Crystal  Symmetry  Case  Method  Remark  Magnetic moment [μ_B/atom]  lab value
MnCo5Ga4  P4/mmm  -  DFT-r2SCAN  doubtful: the cell isn't fully relaxed  0.5  -
CoMoTiW  Imm2  -  SOGGA11  -  0.2  -
O$_8$U$_3$  P-62m  started as Amm2  DFT-r2SCAN  -  0.2  -
MnFe5CoGe  Pm  -  DFT-HSE06  -  2.4  -
Fe5Co5PtNi  Imm2  +0.5% biaxial strain in the (001) plane  DFT-PBEsol  -  1.9  -
CoAu5  P4/mmm  -0.75% biaxial strain in the (001) plane  rev-vdW-DF2+SOC  -  0.3  -
Co$_7$Cu$_5$  P3m1  -  DFT-r2SCAN  -  1.0  -
CoMn$_2$Pb  F-43m  on the lattice of Mn2CoGe  DFT-r2SCAN  -  2.1  -
CrPt$_2$Zn  P4/mmm  -  DFT (LDA)  -  0.0  -
Fe6PtNi2  P-3m1  -  DFT-HSE06  -  2.3  -
PrPd2In  Fm-3m  on the lattice of PrAg2In  PBEsol+SOC  -  0.5  -
Ag$_2$CrO$_2$  P-3m1  spins up-up-down  DFT-PBEsol  -  0.2  -
AlCo$_3$Ti$_2$  P4/mmm  -  PBEsol+SOC  -  0.3  -
Fe$_6$In$_2$SbSn  P-6m2  -  DFT-r2SCAN  -  1.6  -
FeO$_6$Pb$_2$Ta  P4/mmm  -1.2% biaxial strain in the (110) plane  DFT-PBEsol  not the ground state  0.3  -
SiMnSe4  C2/m  +1% biaxial strain in the (100) plane, other dimensions held  rVV10  -  0.5  -
Mn2Fe3Al4  P-3m1  at 4 GPa  DFT-HSE06  doubtful  1.2  -
D03 Fe$_3$Si  -  -  r2SCAN+rVV10  -  1.6  saturation moment per atom = 1.27 μB (D0_3, 6.5 K, bulk, prepared at 800 C)
MnSe$_3$V  P2$_1$/m  +2.25% biaxial strain in the (001) plane  optB86b-vdW  -  0.0  -
F$_4$K$_2$Mn  I4/mmm  -  DFT-r2SCAN  -  0.7  -
FeKSe$_2$  C2/c  -1.5% biaxial strain in the (001) plane  DFT-HSE06  -  0.0  -
MnPbSn  Ima2  -  DFT-HSE06  -  1.4  -
CoMnNbPt  Pmmm  -  DFT (LDA)  -  0.3  -
MgO$_3$V  R-3  spins alternating (10-10) planes  r2SCAN+D3(BJ)-ATM  -  0.0  -
AsCuFeSbSe$_6$  R3  -  DFT-PBEsol  -  0.1  -
Co$_2$ErZr  Fm-3m  -  DFT-r2SCAN  -  1.1  -
Fe4Pd3Ni  I4/mmm  -0.8% biaxial strain in the (001) plane  DFT-PBEsol  -  1.6  -
Mn$_3$Sn  P6$_3$/mmc  at 6 GPa  DFT-PBEsol  -  1.2  -
Ni$_3$Pd$_3$Pt$_2$  Pmmm  -  DFT (LDA)  -  0.4  -
Ag$_4$Co  Ibam  -  optB88-vdW  -  0.3  -
MnNi$_{12}$Pd$_3$  P4/mmm  -  HISS  doubtful: the run may have ended in a false, metastable or unconverged electronic or spin state  0.9  -
GeNiO$_3$  R32  R32 order with 75% unlike pairs  Hartree-Fock  -  0.4  -